{"formula": "Pt3CuAu2", "sg": "P-3m1", "xc": "r2SCAN", "(ρλ)_max (worst transport axis) [×10⁻¹⁶ Ω m²]": 13.9}
{"formula": "YZr11", "sg": "P6/mmm", "xc": "r2SCAN", "(ρλ)_max (worst transport axis) [×10⁻¹⁶ Ω m²]": 21.0}
{"formula": "Y6GeSi2Se3", "sg": "C2/m", "xc": "r2SCAN", "(ρλ)_max (worst transport axis) [×10⁻¹⁶ Ω m²]": 81.9}
{"formula": "Hf2InN", "sg": "R-3m", "xc": "r2SCAN", "(ρλ)_max (worst transport axis) [×10⁻¹⁶ Ω m²]": 17.1}
{"formula": "CaRu2C2", "sg": "Fddd", "xc": "r2SCAN", "(ρλ)_max (worst transport axis) [×10⁻¹⁶ Ω m²]": 47.1}
{"formula": "ScCu2Al2", "sg": "I4/mmm", "xc": "r2SCAN", "(ρλ)_max (worst transport axis) [×10⁻¹⁶ Ω m²]": 10.9}
{"formula": "Cr4SnTe8", "sg": "R-3m", "xc": "r²SCAN+rVV10", "(ρλ)_max (worst transport axis) [×10⁻¹⁶ Ω m²]": 90.1, "degree of transport spin polarisation [%]": -6}
{"formula": "V3CAs", "sg": "Cmcm", "xc": "r2SCAN", "(ρλ)_max (worst transport axis) [×10⁻¹⁶ Ω m²]": 17.6}
{"formula": "Pd5Ge", "sg": "C2/m", "xc": "r2SCAN", "(ρλ)_max (worst transport axis) [×10⁻¹⁶ Ω m²]": 13.9}
{"formula": "Fe3Te2", "sg": "Ibam", "xc": "r²SCAN+rVV10", "(ρλ)_max (worst transport axis) [×10⁻¹⁶ Ω m²]": 654}
{"formula": "Ni3PdN", "sg": "Cmmm", "xc": "r2SCAN", "(ρλ)_max (worst transport axis) [×10⁻¹⁶ Ω m²]": 16.5, "degree of transport spin polarisation [%]": 8}
{"formula": "La6Ga2C", "sg": "P21/c", "xc": "r2SCAN", "(ρλ)_max (worst transport axis) [×10⁻¹⁶ Ω m²]": 53.0}
{"formula": "AuSnTe", "sg": "Pca21", "xc": "r²SCAN+rVV10", "(ρλ)_max (worst transport axis) [×10⁻¹⁶ Ω m²]": 24.1}
{"formula": "PdPt4Se8", "sg": "R-3m", "xc": "r2SCAN", "(ρλ)_max (worst transport axis) [×10⁻¹⁶ Ω m²]": 63.3}
{"formula": "Sc2Pd5Cu", "sg": "Pbam", "xc": "r2SCAN", "(ρλ)_max (worst transport axis) [×10⁻¹⁶ Ω m²]": 22.5}
{"formula": "Sm2Pt3Ge5", "sg": "Ibam", "xc": "r2SCAN", "(ρλ)_max (worst transport axis) [×10⁻¹⁶ Ω m²]": 49.8}